Calculated properties

crystal	system	functional	remark	result
a-In-Zn-O (cation ratio In:Zn = 1:3)	O atom (bonded to 2 In and 2 Zn at 1.96 to 2.26 Å), melt-quench model no. 5, without defects	HSE06 on r2SCAN geometries	such values missed their lab check; a learned potential made the glass; the sign means little, as η is near 1	nuclear quadrupole coupling constant C_Q of ¹⁷O -2.79 MHz
GaF3(01-12) at its fivefold site	ligand transfer F* + SiHCl(CH3)2 → Cl* + SiHF(CH3)2, which hands Cl to a top Ga atom (originally bonded to 5 F), 2.01 nm² cell	RPBE//r2SCAN+rVV10	not checked against measurements	relative energy of the most stable bound configuration found, referenced to the separated reactants -0.83 eV
gas-phase protolysis Sc(Me-amd)3 + CH3OH → Sc(Me-amd)2(CH3O) + HMe-amd	HMe-amd: N,N'-dimethylacetamidine, Me-amd: N,N'-dimethylacetamidinate	transition-state theory with Eckart tunneling on ωB97M-V//ωB97X-D3(BJ)	this method missed its lab check on rates; overstated, as the saddle lies below the reactants	log10 of the ratio of reaction rate to collision rate at 100 °C in the high-pressure limit -0.5; log10 of the ratio of reaction rate to collision rate at 200 °C in the high-pressure limit -1.7; log10 of the ratio of reaction rate to collision rate at 300 °C in the high-pressure limit -2.5; log10 of the ratio of reaction rate to collision rate at 400 °C in the high-pressure limit -3.1
Si(100)-(2×1), with one OH and one H on each dimer, and every OH on the same side of the row	Si atom (in Cl4Si2; bonded to 3 Cl and Si) of the adsorbed product of the step O-H* + O-Si(SiCl3)Cl2* → (O)2Si(SiCl3)Cl* + HCl (earlier: Si2Cl6 binds at O-H and loses Cl as HCl; SiCl3 = trichlorosilyl), coverage 0.85 per nm²	PBEsol ΔSCF on r2SCAN+rVV10 geometries	not checked against measurements; the surface is metastable, as it has a lower form; the product may have lower forms	Si 2p3/2 core-level shift with respect to Si bound to 3 Cl and another Si in gaseous Si2Cl6 -1.79 eV